Relaxed structures from a DFT study of N on Si's site at the Si core of the basal 90° Shockley partial in SiC (P63mc)

They can include metastable forms and reference structures, such as a clean host or a free molecule. Learned potentials proposed many of the starting structures, and made any amorphous part.

The defect in the dipole's cell (C448NSi447, charge +1), relaxed in r2SCAN:
896
Lattice="19.5304 -20.1947 -1.4829 17.7455 20.1947 1.5496 0 0 12.3107" pbc="T T T"
C 7.011 -2.98 -0.084
Si 5.334 -2.253 -0.105
C 19.104 -17.973 -0.037
Si 20.902 -17.348 -0.037
C 20.984 -15.454 -0.012
C 15.687 -15.425 -0.016
Si 17.461 -14.803 -0.01
Si 22.777 -14.829 -0.005
C 17.496 -12.909 0.012
C 22.814 -12.923 0.022
Si 15.733 -12.276 0.014
Si 21.041 -12.287 0.02
Si 26.39 -12.314 0.046
C 10.423 -10.416 0.024
C 15.729 -10.396 0.033
C 21.051 -10.392 0.04
Si 13.956 -9.779 0.033
Si 19.27 -9.76 0.041
Si 24.62 -9.748 0.049
C 8.645 -7.952 0.005
Si 10.42 -7.356 0.038
C 31.816 -5.317 0.026
Si 6.936 -4.85 -0.033
Si 28.179 -4.574 0.036
C 33.738 -2.812 -0.01
C 28.169 -2.6 0.001
Si 31.968 -2.149 -0.025
C 26.401 -10.396 0.052
C 13.937 -7.9 0.052
C 19.249 -7.863 0.061
C 24.616 -7.83 0.065
C 29.977 -7.824 0.052
Si 15.694 -7.258 0.061
Si 21.021 -7.231 0.067
Si 26.4 -7.177 0.067
C 10.411 -5.508 0.062
C 15.642 -5.374 0.086
C 20.967 -5.338 0.089
C 26.384 -5.255 0.081
Si 12.139 -4.818 0.085
Si 17.39 -4.727 0.092
Si 22.736 -4.693 0.096
C 12.083 -2.933 0.133
C 17.276 -2.833 0.117
C 22.619 -2.798 0.126
Si 15.48 -2.217 0.126
Si 20.792 -2.186 0.121
Si 26.225 -2.074 0.132
C 20.575 -0.3 0.14
Si 18.769 0.325 0.13
Si 10.32 -2.406 0.157
C 15.255 -0.331 0.153
Si 13.428 0.28 0.199
Si 24.046 0.37 0.197
C 25.841 -0.217 0.301
C 9.897 -0.573 0.453
C 8.309 -0.559 1.101
C 29.621 -0.193 1.301
C 4.438 -2.879 1.446
Si 7.89 -2.39 1.441
C 2.931 -0.324 1.41
Si 4.759 0.29 1.364
Si 31.412 0.387 1.423
C 4.939 2.18 1.428
Si 6.779 2.767 1.437
Si 18.245 -17.335 1.505
C 23.658 -15.474 1.53
C 18.327 -15.443 1.526
Si 14.831 -14.777 1.527
Si 20.11 -14.814 1.531
C 14.852 -12.894 1.549
Si 7.768 -7.348 1.537
C 7.779 -5.495 1.52
C 31 -2.758 1.528
Si 2.714 -2.219 1.451
Si 34.671 -2.185 1.523
Si 29.209 -2.05 1.499
C 34.882 -0.293 1.486
Si 36.685 0.33 1.498
C 31.585 2.276 1.496
Si 33.36 2.882 1.51
Si 28.165 3.021 1.525
C 6.822 4.675 1.494
C 28.176 4.87 1.54
Si 29.947 5.451 1.538
Si 10.436 10.439 1.544
C 15.805 12.31 1.53
C 21.102 12.282 1.533
Si 17.585 12.933 1.527
Si 22.873 12.891 1.535
Si 12.245 12.975 1.528
C 17.647 14.822 1.504
C 22.909 14.763 1.51
Si 14.1 15.486 1.502
Si 19.435 15.451 1.499
C 19.556 17.344 1.467
Si 17.812 17.994 1.468
C 20.149 -12.915 1.554
C 25.489 -12.946 1.577
Si 13.087 -12.272 1.552
Si 18.381 -12.284 1.555
Si 23.712 -12.296 1.567
C 13.079 -10.405 1.57
C 18.385 -10.394 1.575
C 23.725 -10.39 1.584
Si 11.304 -9.806 1.569
Si 16.61 -9.765 1.576
Si 21.942 -9.755 1.583
Si 27.294 -9.747 1.594
C 11.297 -7.945 1.578
C 16.585 -7.875 1.597
C 21.927 -7.851 1.602
C 27.298 -7.818 1.601
Si 13.052 -7.297 1.593
Si 18.35 -7.243 1.603
Si 23.707 -7.209 1.607
Si 29.081 -7.17 1.589
C 13.016 -5.424 1.62
C 18.293 -5.354 1.626
C 23.665 -5.309 1.628
C 29.094 -5.235 1.576
Si 9.543 -4.916 1.602
Si 14.751 -4.751 1.63
Si 20.052 -4.713 1.632
Si 30.925 -4.659 1.562
Si 25.445 -4.645 1.631
C 10.512 2.086 1.649
C 21.247 2.237 1.647
C 26.429 2.391 1.639
Si 12.306 2.771 1.648
Si 17.702 2.841 1.641
Si 22.986 2.877 1.646
C 12.242 4.675 1.605
C 17.618 4.734 1.612
C 22.92 4.763 1.611
Si 8.628 5.287 1.561
Si 14.025 5.334 1.604
Si 19.381 5.372 1.608
Si 24.664 5.43 1.596
C 8.639 7.22 1.555
C 14.003 7.244 1.579
C 19.348 7.269 1.584
C 24.642 7.301 1.577
C 29.95 7.32 1.558
Si 12.211 7.866 1.57
Si 17.566 7.885 1.579
Si 22.872 7.892 1.579
Si 28.178 7.921 1.562
C 12.221 9.779 1.551
C 17.567 9.776 1.557
C 22.856 9.765 1.562
Si 15.788 10.411 1.551
Si 21.097 10.402 1.556
Si 26.397 10.381 1.565
C 9.556 -3.087 1.667
C 14.65 -2.858 1.663
C 19.933 -2.819 1.657
C 25.35 -2.744 1.669
Si 12.867 -2.259 1.682
Si 18.124 -2.2 1.657
Si 23.485 -2.156 1.67
C 17.92 -0.313 1.671
C 23.217 -0.276 1.722
Si 16.106 0.311 1.683
Si 21.417 0.341 1.683
C 15.94 2.206 1.651
C 12.577 -0.376 1.765
Si 10.706 0.186 1.892
Si 26.623 0.545 1.883
Si 7.493 0.206 2.748
Si 28.832 0.549 2.805
C 5.619 -0.365 2.875
C 19.104 -17.974 3.041
Si 20.902 -17.348 3.041
Si 6.936 -4.851 3.043
C 7.011 -2.981 2.993
Si 5.333 -2.258 2.974
C 32.238 -0.262 2.975
Si 2.074 0.317 2.957
Si 34.037 0.349 3.02
C 7.686 2.103 2.967
C 2.242 2.208 2.98
C 34.205 2.239 3.046
C 29.006 2.396 3.042
Si 4.057 2.824 2.975
Si 30.766 2.944 3.044
Si 5.931 5.332 3.034
C 14.979 14.84 3.045
C 20.292 14.802 3.044
Si 22.071 15.424 3.039
Si 16.78 15.465 3.039
C 16.898 17.36 3.013
C 20.984 -15.454 3.066
C 15.687 -15.425 3.062
Si 17.462 -14.803 3.068
Si 22.776 -14.828 3.073
C 17.496 -12.909 3.09
C 22.814 -12.923 3.1
Si 15.733 -12.276 3.092
Si 21.041 -12.287 3.098
Si 26.39 -12.314 3.123
C 10.41 -10.415 3.108
C 15.731 -10.396 3.111
C 21.051 -10.392 3.118
C 26.401 -10.396 3.129
Si 13.958 -9.778 3.112
Si 19.27 -9.76 3.118
Si 24.62 -9.748 3.127
C 8.643 -7.952 3.083
C 13.938 -7.9 3.13
C 19.249 -7.863 3.139
C 24.616 -7.83 3.143
C 29.976 -7.824 3.129
Si 10.419 -7.356 3.116
Si 15.694 -7.258 3.139
Si 21.021 -7.231 3.144
Si 26.4 -7.177 3.144
C 10.409 -5.508 3.14
C 31.814 -5.316 3.104
Si 28.179 -4.574 3.113
C 33.737 -2.812 3.068
C 28.17 -2.6 3.078
Si 31.968 -2.149 3.053
Si 9.546 2.693 3.139
C 9.53 4.627 3.118
C 14.941 4.715 3.15
C 25.543 4.833 3.136
C 30.809 4.818 3.072
Si 11.323 5.298 3.133
Si 16.714 5.359 3.147
Si 22.032 5.381 3.145
Si 27.299 5.466 3.09
C 11.316 7.222 3.11
C 16.685 7.261 3.126
C 21.998 7.269 3.122
C 27.291 7.327 3.1
Si 9.533 7.866 3.094
Si 14.893 7.875 3.117
Si 20.228 7.889 3.125
Si 25.519 7.911 3.111
C 9.542 9.789 3.082
C 14.904 9.775 3.099
C 20.215 9.772 3.128
C 25.506 9.773 3.106
Si 13.116 10.418 3.09
Si 18.449 10.409 3.099
Si 23.741 10.388 3.092
C 13.132 12.329 3.07
C 18.462 12.3 3.071
C 23.738 12.259 3.078
Si 14.922 12.946 3.065
Si 20.235 12.919 3.063
C 15.642 -5.374 3.164
C 20.967 -5.338 3.166
C 26.384 -5.255 3.159
Si 12.138 -4.818 3.163
Si 17.391 -4.727 3.169
Si 22.737 -4.692 3.174
C 12.082 -2.933 3.211
C 17.276 -2.833 3.194
C 22.619 -2.798 3.204
Si 10.319 -2.407 3.235
Si 15.481 -2.217 3.204
Si 20.792 -2.186 3.198
Si 26.224 -2.074 3.211
C 15.255 -0.331 3.231
C 20.575 -0.3 3.217
Si 18.769 0.325 3.208
C 13.248 2.173 3.2
C 18.606 2.221 3.184
C 23.865 2.262 3.191
Si 15.021 2.821 3.184
Si 20.355 2.856 3.182
Si 25.569 2.97 3.176
C 20.275 4.75 3.155
Si 13.428 0.28 3.277
Si 24.046 0.37 3.274
C 25.84 -0.217 3.38
C 9.895 -0.574 3.531
C 8.307 -0.561 4.179
C 29.621 -0.193 4.379
Si 4.76 0.289 4.441
C 4.436 -2.891 4.526
Si 7.887 -2.395 4.52
Si 2.715 -2.222 4.529
C 2.932 -0.327 4.487
Si 31.411 0.387 4.501
C 4.939 2.18 4.506
Si 6.779 2.766 4.515
Si 17.813 17.989 4.547
C 18.01 19.885 4.519
Si 18.245 -17.335 4.582
C 23.658 -15.474 4.608
C 18.328 -15.443 4.603
Si 14.831 -14.776 4.605
Si 20.11 -14.814 4.608
C 14.852 -12.893 4.627
C 20.15 -12.915 4.632
Si 13.087 -12.271 4.629
Si 18.381 -12.283 4.633
Si 23.712 -12.296 4.644
C 13.079 -10.405 4.646
Si 11.305 -9.805 4.645
Si 7.77 -7.349 4.613
C 7.776 -5.498 4.598
Si 30.924 -4.658 4.64
C 31 -2.758 4.606
Si 34.669 -2.185 4.601
Si 29.208 -2.05 4.577
C 34.881 -0.293 4.564
Si 36.685 0.329 4.575
C 31.585 2.276 4.574
Si 33.36 2.882 4.587
Si 28.164 3.022 4.603
C 6.822 4.675 4.571
C 28.174 4.872 4.62
Si 8.628 5.287 4.638
Si 29.946 5.452 4.616
C 8.639 7.22 4.632
C 29.946 7.322 4.638
Si 12.207 7.865 4.647
Si 28.172 7.922 4.642
C 12.213 9.779 4.628
C 22.858 9.762 4.633
Si 10.433 10.44 4.621
Si 15.793 10.412 4.64
Si 26.378 10.382 4.649
C 15.805 12.31 4.609
C 21.107 12.283 4.606
Si 17.582 12.933 4.603
Si 22.875 12.897 4.606
Si 12.243 12.976 4.605
C 17.647 14.82 4.585
C 22.909 14.763 4.586
Si 19.438 15.433 4.583
Si 14.099 15.487 4.579
C 19.558 17.332 4.551
C 25.489 -12.946 4.654
C 18.386 -10.394 4.653
C 23.726 -10.39 4.661
Si 16.611 -9.765 4.654
Si 21.942 -9.755 4.661
Si 27.293 -9.746 4.672
C 11.297 -7.944 4.655
C 16.586 -7.875 4.674
C 21.927 -7.851 4.68
C 27.298 -7.818 4.679
Si 13.052 -7.297 4.671
Si 18.351 -7.242 4.681
Si 23.707 -7.209 4.685
Si 29.08 -7.17 4.667
C 13.016 -5.424 4.698
C 18.293 -5.354 4.704
C 23.665 -5.309 4.706
C 29.093 -5.235 4.654
Si 9.541 -4.917 4.681
Si 14.751 -4.751 4.707
Si 20.052 -4.713 4.71
Si 25.445 -4.645 4.709
C 9.555 -3.088 4.745
C 14.65 -2.858 4.74
C 19.933 -2.819 4.734
C 25.351 -2.744 4.747
Si 18.125 -2.2 4.734
Si 23.486 -2.156 4.747
C 17.92 -0.313 4.748
C 10.512 2.085 4.726
C 15.941 2.208 4.729
C 21.248 2.232 4.725
C 26.427 2.395 4.719
Si 12.305 2.77 4.725
Si 17.704 2.842 4.719
Si 22.986 2.875 4.723
C 12.24 4.674 4.682
C 17.622 4.738 4.691
C 22.92 4.762 4.688
Si 14.022 5.333 4.681
Si 19.386 5.377 4.696
Si 24.663 5.431 4.673
C 13.997 7.242 4.657
C 19.357 7.295 4.685
C 24.639 7.302 4.654
Si 17.568 7.886 4.666
Si 22.871 7.888 4.653
C 17.594 9.776 4.66
Si 21.121 10.414 4.664
Si 12.867 -2.259 4.76
C 12.576 -0.376 4.842
C 23.218 -0.277 4.799
Si 16.107 0.311 4.761
Si 21.417 0.338 4.76
Si 10.705 0.186 4.97
Si 26.622 0.547 4.961
Si 7.492 0.205 5.824
Si 28.832 0.55 5.882
C 5.619 -0.368 5.951
Si 2.075 0.316 6.034
C 7.686 2.102 6.045
C 19.104 -17.974 6.118
Si 20.902 -17.348 6.118
C 20.984 -15.454 6.143
C 15.687 -15.425 6.139
Si 17.462 -14.803 6.145
Si 6.928 -4.87 6.123
C 7.004 -2.995 6.071
C 33.737 -2.812 6.146
Si 5.331 -2.261 6.051
Si 31.967 -2.149 6.131
C 32.238 -0.262 6.053
Si 34.037 0.349 6.098
C 2.242 2.208 6.058
C 34.205 2.239 6.124
C 29.007 2.397 6.12
Si 4.056 2.824 6.053
Si 30.766 2.944 6.121
C 30.809 4.818 6.149
Si 5.931 5.332 6.111
C 13.13 12.329 6.147
C 23.738 12.26 6.148
Si 14.919 12.947 6.142
Si 20.231 12.864 6.14
C 14.977 14.841 6.122
C 20.299 14.763 6.138
Si 22.07 15.407 6.119
Si 16.776 15.467 6.116
C 16.896 17.36 6.09
Si 22.776 -14.828 6.15
C 17.496 -12.909 6.168
C 22.815 -12.923 6.177
Si 15.733 -12.276 6.169
Si 21.041 -12.287 6.176
Si 26.39 -12.314 6.201
C 10.412 -10.413 6.179
C 15.731 -10.396 6.188
C 21.051 -10.392 6.195
C 26.401 -10.396 6.207
Si 13.958 -9.778 6.188
Si 19.271 -9.76 6.196
Si 24.62 -9.748 6.205
C 8.642 -7.951 6.16
C 13.938 -7.9 6.207
C 19.249 -7.863 6.216
C 24.616 -7.83 6.221
C 29.975 -7.824 6.207
Si 10.419 -7.356 6.193
Si 15.695 -7.258 6.216
Si 21.021 -7.231 6.222
Si 26.4 -7.177 6.222
C 10.409 -5.508 6.217
C 15.642 -5.374 6.241
C 20.967 -5.338 6.244
C 26.384 -5.255 6.236
C 31.814 -5.316 6.182
Si 12.138 -4.818 6.24
Si 17.391 -4.727 6.247
Si 28.179 -4.574 6.191
C 28.169 -2.6 6.156
Si 9.546 2.692 6.216
C 9.53 4.626 6.196
C 14.938 4.713 6.227
C 20.277 4.739 6.232
C 25.538 4.842 6.218
Si 11.321 5.297 6.211
Si 16.71 5.354 6.224
Si 22.031 5.373 6.223
Si 27.296 5.47 6.169
C 11.314 7.221 6.188
C 16.675 7.255 6.2
C 21.997 7.262 6.198
C 27.28 7.332 6.18
Si 9.532 7.866 6.172
Si 14.885 7.873 6.193
Si 20.244 7.892 6.237
Si 25.505 7.917 6.191
C 9.541 9.789 6.16
C 14.889 9.773 6.171
C 25.465 9.777 6.202
Si 13.107 10.418 6.164
Si 18.458 10.422 6.217
Si 23.688 10.403 6.167
C 18.453 12.3 6.152
Si 22.737 -4.693 6.251
C 12.082 -2.933 6.288
C 17.276 -2.833 6.271
C 22.619 -2.798 6.282
Si 10.319 -2.407 6.313
Si 15.48 -2.217 6.281
Si 20.792 -2.187 6.276
Si 26.225 -2.074 6.288
C 15.255 -0.331 6.308
C 20.575 -0.301 6.295
Si 18.769 0.323 6.286
C 13.247 2.172 6.277
C 18.605 2.218 6.262
C 23.865 2.262 6.269
Si 15.02 2.819 6.262
Si 20.356 2.848 6.258
Si 25.567 2.975 6.256
C 20.306 9.829 6.344
Si 13.427 0.28 6.354
Si 24.047 0.369 6.352
C 25.841 -0.218 6.457
C 9.895 -0.575 6.609
C 8.307 -0.564 7.254
C 29.621 -0.193 7.456
Si 4.759 0.289 7.518
C 4.436 -2.892 7.6
Si 7.888 -2.397 7.595
Si 2.715 -2.223 7.601
C 2.932 -0.328 7.564
C 34.882 -0.293 7.642
Si 31.412 0.387 7.578
C 4.939 2.179 7.583
Si 6.779 2.766 7.592
C 6.821 4.675 7.649
C 19.556 17.332 7.623
Si 17.812 17.99 7.623
C 18.01 19.884 7.596
Si 18.245 -17.335 7.66
C 23.658 -15.474 7.685
C 18.328 -15.443 7.681
Si 14.831 -14.776 7.682
Si 20.11 -14.814 7.686
C 14.852 -12.893 7.704
C 20.15 -12.915 7.71
C 25.489 -12.946 7.732
Si 13.087 -12.271 7.705
Si 18.381 -12.284 7.71
Si 23.712 -12.296 7.722
C 13.079 -10.405 7.722
C 18.386 -10.394 7.73
C 23.726 -10.39 7.739
Si 11.305 -9.805 7.719
Si 16.611 -9.765 7.731
Si 21.942 -9.755 7.739
Si 27.293 -9.746 7.75
C 11.297 -7.944 7.732
Si 7.77 -7.349 7.696
Si 13.052 -7.297 7.748
Si 29.08 -7.17 7.745
C 7.776 -5.498 7.677
C 29.094 -5.235 7.732
Si 30.924 -4.658 7.718
C 30.999 -2.758 7.683
Si 34.669 -2.185 7.678
Si 29.208 -2.05 7.654
Si 36.686 0.329 7.653
C 31.585 2.275 7.652
Si 33.36 2.882 7.665
Si 28.165 3.023 7.68
C 28.174 4.873 7.696
Si 8.628 5.287 7.716
Si 29.945 5.452 7.693
C 8.638 7.22 7.71
C 13.995 7.241 7.735
C 19.339 7.253 7.739
C 24.609 7.334 7.733
C 29.945 7.322 7.714
Si 12.205 7.865 7.725
Si 17.555 7.875 7.735
Si 22.821 7.903 7.735
Si 28.172 7.924 7.718
C 12.212 9.779 7.706
C 17.547 9.768 7.712
C 22.658 9.829 7.716
Si 10.431 10.44 7.699
Si 15.771 10.411 7.706
N 21.096 10.382 7.709
Si 26.381 10.384 7.721
C 21.102 12.087 7.693
C 15.802 12.311 7.685
Si 22.88 12.835 7.691
Si 17.577 12.942 7.682
Si 12.242 12.976 7.683
C 22.89 14.721 7.666
C 17.643 14.824 7.66
Si 19.435 15.435 7.654
Si 14.098 15.487 7.657
C 16.586 -7.875 7.752
C 21.927 -7.851 7.758
C 27.298 -7.818 7.757
Si 18.35 -7.243 7.758
Si 23.707 -7.209 7.763
C 13.016 -5.424 7.775
C 18.293 -5.354 7.781
C 23.665 -5.31 7.784
Si 9.542 -4.917 7.757
Si 14.751 -4.751 7.785
Si 20.052 -4.714 7.788
Si 25.445 -4.645 7.787
C 9.555 -3.089 7.822
C 14.65 -2.858 7.818
C 19.933 -2.819 7.812
C 25.351 -2.744 7.824
Si 12.867 -2.259 7.837
Si 18.124 -2.201 7.812
Si 23.486 -2.157 7.825
C 17.919 -0.314 7.826
Si 16.106 0.31 7.839
Si 21.418 0.337 7.838
C 10.511 2.085 7.804
C 15.938 2.204 7.806
C 21.248 2.231 7.803
C 26.428 2.394 7.794
Si 12.305 2.77 7.803
Si 17.7 2.836 7.797
Si 22.986 2.873 7.802
C 12.239 4.673 7.76
C 17.615 4.728 7.767
C 22.917 4.761 7.766
Si 14.021 5.332 7.759
Si 19.379 5.356 7.764
Si 24.65 5.443 7.752
C 12.577 -0.376 7.92
C 23.218 -0.277 7.877
Si 10.705 0.186 8.047
Si 26.622 0.546 8.038
Si 7.492 0.204 8.901
C 5.619 -0.366 9.028
Si 28.832 0.55 8.96
C 7.011 -2.982 9.149
Si 5.333 -2.258 9.127
C 32.238 -0.263 9.131
Si 2.074 0.317 9.111
C 7.686 2.102 9.121
C 2.242 2.208 9.135
Si 4.056 2.824 9.13
C 20.302 9.828 9.091
C 19.104 -17.973 9.196
Si 20.902 -17.348 9.196
C 20.984 -15.454 9.221
C 15.687 -15.425 9.217
Si 17.462 -14.803 9.223
Si 22.777 -14.829 9.228
C 17.496 -12.909 9.245
Si 15.733 -12.276 9.246
C 10.41 -10.415 9.25
C 8.643 -7.952 9.238
Si 6.937 -4.851 9.202
C 33.737 -2.812 9.224
C 28.169 -2.6 9.234
Si 31.968 -2.149 9.209
Si 34.037 0.349 9.175
C 34.205 2.238 9.201
C 29.007 2.397 9.197
Si 30.766 2.944 9.198
C 30.809 4.818 9.226
Si 5.931 5.332 9.189
Si 27.296 5.47 9.244
Si 20.243 7.89 9.236
C 9.541 9.789 9.239
C 14.889 9.773 9.248
C 25.465 9.777 9.243
Si 13.107 10.418 9.243
Si 18.457 10.422 9.202
C 13.13 12.329 9.225
C 18.453 12.3 9.22
C 23.738 12.26 9.243
Si 14.919 12.947 9.221
Si 20.232 12.863 9.229
C 14.977 14.841 9.199
C 20.3 14.76 9.181
Si 22.071 15.406 9.194
Si 16.776 15.466 9.195
C 16.896 17.36 9.168
C 22.814 -12.923 9.255
Si 21.041 -12.287 9.253
Si 26.39 -12.314 9.279
C 15.731 -10.396 9.266
C 21.051 -10.392 9.273
C 26.401 -10.396 9.285
Si 13.958 -9.778 9.265
Si 19.27 -9.76 9.274
Si 24.62 -9.748 9.283
C 13.938 -7.9 9.284
C 19.249 -7.863 9.294
C 24.616 -7.83 9.298
C 29.976 -7.824 9.285
Si 10.419 -7.356 9.271
Si 15.694 -7.258 9.294
Si 21.021 -7.231 9.3
Si 26.4 -7.177 9.3
C 10.409 -5.508 9.295
C 15.642 -5.374 9.319
C 20.967 -5.338 9.322
C 26.384 -5.255 9.314
C 31.814 -5.316 9.26
Si 12.138 -4.818 9.318
Si 17.391 -4.727 9.325
Si 22.737 -4.693 9.329
Si 28.179 -4.574 9.269
C 17.276 -2.833 9.349
C 18.605 2.218 9.34
C 23.865 2.262 9.347
Si 9.546 2.692 9.294
Si 15.02 2.819 9.34
Si 20.356 2.848 9.337
Si 25.567 2.974 9.329
C 9.53 4.626 9.274
C 14.938 4.713 9.305
C 20.277 4.738 9.305
C 25.538 4.842 9.287
Si 11.321 5.297 9.289
Si 16.709 5.354 9.301
Si 22.03 5.373 9.302
C 11.314 7.221 9.267
C 16.675 7.255 9.276
C 21.996 7.263 9.279
C 27.28 7.332 9.252
Si 9.532 7.866 9.25
Si 14.885 7.873 9.27
Si 25.505 7.917 9.267
Si 23.687 10.403 9.262
C 12.082 -2.933 9.366
C 22.619 -2.798 9.359
Si 10.319 -2.407 9.389
Si 15.481 -2.218 9.359
Si 20.792 -2.187 9.354
Si 26.225 -2.074 9.366
C 15.255 -0.331 9.387
C 20.575 -0.301 9.373
Si 13.427 0.28 9.432
Si 18.769 0.323 9.364
Si 24.047 0.369 9.43
C 13.247 2.172 9.355
C 25.841 -0.218 9.534
C 9.896 -0.573 9.686
C 8.309 -0.559 10.333
C 29.621 -0.193 10.534
C 2.931 -0.325 10.641
Si 4.759 0.29 10.596
Si 18.245 -17.335 10.737
C 4.438 -2.879 10.68
Si 7.891 -2.39 10.675
Si 2.714 -2.22 10.679
Si 29.209 -2.05 10.732
C 34.882 -0.293 10.719
Si 36.685 0.33 10.73
Si 31.412 0.387 10.656
C 4.939 2.18 10.66
C 31.585 2.275 10.729
Si 6.779 2.766 10.67
Si 33.36 2.882 10.743
C 6.822 4.675 10.726
C 17.647 14.819 10.735
C 22.909 14.763 10.746
Si 19.439 15.431 10.726
Si 14.099 15.486 10.735
C 19.559 17.331 10.694
Si 17.814 17.989 10.699
C 18.01 19.884 10.674
C 23.658 -15.474 10.763
C 18.328 -15.443 10.758
Si 14.831 -14.777 10.759
Si 20.11 -14.814 10.764
C 14.852 -12.894 10.781
C 20.149 -12.915 10.787
C 25.489 -12.946 10.81
Si 13.087 -12.272 10.782
Si 18.381 -12.284 10.788
Si 23.712 -12.296 10.8
C 13.079 -10.405 10.798
C 18.385 -10.394 10.808
C 23.725 -10.39 10.817
Si 11.304 -9.806 10.796
Si 16.61 -9.765 10.809
Si 21.941 -9.755 10.816
Si 27.294 -9.747 10.828
C 11.298 -7.945 10.809
C 16.585 -7.875 10.83
C 21.927 -7.851 10.835
C 27.298 -7.818 10.835
Si 7.768 -7.348 10.772
Si 13.052 -7.297 10.825
Si 18.35 -7.243 10.836
Si 23.706 -7.209 10.841
Si 29.081 -7.17 10.823
C 7.779 -5.495 10.754
C 29.094 -5.235 10.81
Si 9.543 -4.916 10.835
Si 30.925 -4.659 10.796
C 31 -2.758 10.761
Si 34.671 -2.186 10.756
Si 28.165 3.022 10.757
C 12.24 4.674 10.838
C 17.621 4.737 10.844
C 22.92 4.763 10.844
C 28.174 4.872 10.771
Si 8.628 5.287 10.794
Si 14.022 5.333 10.837
Si 19.386 5.376 10.832
Si 24.663 5.431 10.83
Si 29.945 5.452 10.77
C 8.639 7.22 10.789
C 13.997 7.242 10.813
C 19.356 7.292 10.795
C 24.639 7.302 10.811
C 29.946 7.322 10.79
Si 12.207 7.865 10.803
Si 17.568 7.885 10.803
Si 22.871 7.889 10.816
Si 28.172 7.922 10.793
C 12.213 9.779 10.784
C 17.594 9.776 10.766
C 22.858 9.762 10.802
Si 10.433 10.44 10.777
Si 15.793 10.411 10.772
Si 21.12 10.414 10.758
Si 26.378 10.382 10.793
C 15.805 12.31 10.761
C 21.107 12.283 10.772
Si 17.582 12.933 10.762
Si 22.875 12.897 10.774
Si 12.243 12.976 10.761
C 13.016 -5.424 10.853
C 18.293 -5.354 10.859
C 23.665 -5.309 10.861
Si 14.751 -4.751 10.863
Si 20.052 -4.713 10.865
Si 25.445 -4.645 10.864
C 9.557 -3.087 10.9
C 14.65 -2.858 10.895
C 19.933 -2.819 10.89
C 25.351 -2.744 10.902
Si 12.867 -2.259 10.915
Si 18.124 -2.201 10.89
Si 23.486 -2.157 10.903
C 17.92 -0.313 10.904
Si 16.107 0.311 10.916
Si 21.418 0.338 10.917
C 10.512 2.086 10.881
C 15.941 2.207 10.884
C 21.248 2.232 10.881
C 26.428 2.394 10.87
Si 12.305 2.77 10.881
Si 17.703 2.841 10.874
Si 22.986 2.875 10.88
C 12.577 -0.376 10.998
C 23.218 -0.277 10.955
Si 10.705 0.186 11.125
Si 26.622 0.547 11.115
Si 7.493 0.207 11.98
Si 28.832 0.55 12.037
C 5.62 -0.362 12.107
C 32.238 -0.263 12.208
Si 2.074 0.317 12.19
C 7.687 2.104 12.2
C 2.242 2.208 12.213
Si 4.057 2.824 12.208
C 16.898 17.36 12.245
Si 34.037 0.349 12.253
C 34.205 2.238 12.279
C 29.006 2.397 12.274
Si 30.766 2.944 12.276
C 30.809 4.818 12.303
Si 5.931 5.332 12.267
Si 27.299 5.466 12.323
C 11.316 7.222 12.345
C 16.685 7.26 12.35
C 27.291 7.327 12.332
Si 9.533 7.866 12.328
Si 14.893 7.875 12.346
Si 20.228 7.888 12.347
Si 25.519 7.911 12.346
C 9.542 9.789 12.317
C 14.904 9.775 12.321
C 20.215 9.772 12.302
C 25.506 9.773 12.338
Si 13.116 10.418 12.317
Si 18.449 10.409 12.318
Si 23.74 10.388 12.337
C 13.132 12.329 12.302
C 18.461 12.3 12.301
C 23.738 12.259 12.312
Si 14.922 12.945 12.298
Si 20.234 12.919 12.305
C 14.979 14.84 12.276
C 20.292 14.802 12.276
Si 22.072 15.424 12.275
Si 16.78 15.465 12.272
C 13.248 2.173 12.433
C 18.606 2.22 12.417
C 23.865 2.262 12.425
Si 9.546 2.693 12.372
Si 15.021 2.821 12.418
Si 20.355 2.855 12.413
Si 25.569 2.97 12.409
C 9.53 4.627 12.351
C 14.941 4.715 12.382
C 20.275 4.749 12.382
C 25.543 4.833 12.369
Si 11.323 5.298 12.367
Si 16.714 5.359 12.378
Si 22.032 5.381 12.379
C 21.998 7.269 12.355
C 18.008 19.887 13.752
